First-principles data

1. GeSSe (Pc): GGA-PBE (remark: doubtful: it includes the strain energy of another functional's geometry) total energy with respect to the I212121-ordered phase 0.355 meV/atom